First-principles data

[rMS-RPBEl] rhombohedral TbNaS2 [R-3m, #166] (remark: doubtful: the cells may be in different spin or electronic states, so their differences needn't come from the stated change): formation energy = -1.8 eV/atom